Computed values

We ran HSE06 ΔSCF on r2SCAN+rVV10 geometries on a surface O atom (bonded to H and Ti, and to Ti of the adsorbate; 0.3 Å above the adsorbate-free surface's top heavy atom) beside the adsorbed product of the step O-H* + O-Ti(NMe2)3* → (O)2Ti(NMe2)2* + HNMe2 (earlier: Ti(NMe2)4 binds at O-H and loses NMe2 as HNMe2) on OH-terminated anatase TiO2(001) (4.7 terminal OH nm⁻²) (adsorbed at a surface density of 0.78 × 10¹⁴ per cm²) (remark: its lab check passed, but had no case like this; the real surface's full reconstruction is left out; the product may have lower forms) and found that its core-level O 1s binding energy (from the vacuum level of the adsorbate-free surface, calibrated to one measured line) is 537.46 eV and its core-level O 1s binding-energy shift (relative to the substrate's own line) is 1.71 eV.

When dicobalt hexacarbonyl tert-butylacetylene adsorbed on Si(100)-(2×1), with one OH and one H on each dimer, and every OH on the same side of the row (undissociated, 0.42 molecules/nm²) is calculated with HSE06-D3//r2SCAN+rVV10 (remark: not checked against measurements), the adsorption energy (negative if bound) is -0.83 eV.

We ran B2GP-PLYP-D3(BJ)//ωB97X-D3(BJ) on the gas-phase dissociative electron attachment e⁻ + HfCl(OMe) → HfCl + OCH3⁻ (remark: not checked against measurements; the spin-orbit correction may lower a closed shell slightly too much; spin-contaminated) and found that its thermochemical threshold energy at 0 K is 4.01 eV.

When the gas-phase reaction RhCl(PF3)2 + HI → RhI(PF3)2 + HCl is calculated with ωB97X-D3(BJ), the Rh-I distance (new bond in the first product) is 2.54 Å, the Rh-I Mayer bond order (new bond in the first product) is 0.95, the Hirshfeld charge on the Rh in the first product is 0.08 e, the H-Cl distance (new bond in the second product) is 1.28 Å and the H-Cl Mayer bond order (new bond in the second product) is 0.99.

We ran HSE06 on As on O's site in rhombohedral BaTiO3 [R3m] (with the pure elements as reservoirs) (remark: not checked against measurements) and found that its formation energy with Fermi level in mid gap is 6.70 eV, its most stable charge with Fermi level in mid gap is 3 e, its formation energy with Fermi level at valence band top (charge +3) is 0.27 eV, its formation energy with Fermi level at valence band top (charge +1) is 5.56 eV, its formation energy with Fermi level at valence band top (charge 0) is 8.34 eV and its formation energy with Fermi level at valence band top (charge -1) is 11.26 eV.

We ran ωB97M-V//ωB97X-D3(BJ) on gaseous CoOBr (name: bromooxocobalt) and found that its Co 3d share of the extra electron's orbital in the relaxed anion is 57 %, its Co 4s share of the extra electron's orbital in the relaxed anion is 32 %, its O 2p share of the extra electron's orbital in the relaxed anion is 10 % and its root-mean-square radius of the extra electron's orbital in the relaxed anion is 1.3 Å.

We ran PBEsol on r2SCAN+rVV10 geometries on perovskite SrTiO3 with 1 Ca for Ti and 1 O vacancy in 4 formula units (lowest arrangement found, stress-free, space group Cm, pseudocubic axes a ≤ b ≤ c) (remark: not checked against measurements; the perovskite cell is partly reconstructed) and found that its mean Born effective charge of Sr along a is 2.53 e, its mean Born effective charge of Sr along b is 2.45 e, its mean Born effective charge of Sr along c is 2.45 e, its mean Born effective charge of Ti along a is 5.66 e, its mean Born effective charge of Ti along b is 5.56 e and its mean Born effective charge of Ti along c is 4.77 e.

When the V_{Mg}-H_{i} associate in MgO [Fm-3m] (charge +1, spin 1, about Cs symmetry, nucleus: O with 6 Mg at 2.05 to 2.14 Å, 5.9 Å from the atom with the most spin) is calculated with HSE06 (remark: HSE06, which gave the structure, may spread the hole too far), the isotropic ¹⁷O hyperfine coupling a is -0.82 MHz, the axial ¹⁷O hyperfine coupling b (A∥ = a + 2b) is -2.64 MHz, the quadrupole coupling eQVzz/h of ¹⁷O is -0.66 MHz, the field-gradient asymmetry η is 0.50, the net spin on the atom (in its Voronoi cell) is 0.029 electrons and the net p spin on the atom (in its PAW sphere) is 0.026 electrons.

When CHCHCHC(CH)CHC adsorbed on Ru(0001) is calculated with optB88-vdW//rev-vdW-DF2 (remark: the same calculation in rev-vdW-DF2 missed its lab check), the formation energy (against CH4(g) and H2(g)) is 6.21 eV.

We ran PBEsol on an SnS-type monolayer of GeS (at +2% strain along the zigzag axis with the other axis held, in a form with the cell's two metals shifted opposite ways, on the polar form's lattice) (remark: not checked against measurements) and found that its energy relative to the polar form is 88.27 meV per 4-atom cell.

We ran r2SCAN + Boltzmann transport with a constant mean free path on LaPdSb2 [P4/nmm] (r2SCAN-optimized geometry) (remark: not checked against measurements; without dispersion, so weakly bound layers or chains may lie too far apart) and found that its transverse orbital magnetoresistance Δρ/ρ (averaged over three axes, with field times mean free path at 100 T nm) is 3.5 %, its transverse orbital magnetoresistance Δρ/ρ (averaged over three axes, with field times mean free path at 1000 T nm) is 81 %, its longitudinal orbital magnetoresistance Δρ/ρ (averaged over three axes, with field times mean free path at 100 T nm) is 1.6 % and its longitudinal orbital magnetoresistance Δρ/ρ (averaged over three axes, with field times mean free path at 1000 T nm) is 22 %.

When the etch step (*O)3SiH + HF(g) → (*O)2SiHF + *OH (HF breaking the Si-O back bond) on α-cristobalite SiO2(101) with 4.9 Si-H per nm² (simulation box with 1.63 nm² in-plane area) is calculated with HSE06-D3(BJ)//r2SCAN+rVV10, the calculated gap of the thin slab with its surface states (before the step) is 8.43 eV, the highest occupied level of the slab (before the step, relative to vacuum) is -8.94 eV, the lowest unoccupied level of the slab (before the step, relative to vacuum) is -0.51 eV, the calculated gap of the thin slab with its surface states (at the transition state) is 8.13 eV and the calculated gap of the thin slab with its surface states (with the products adsorbed) is 8.08 eV.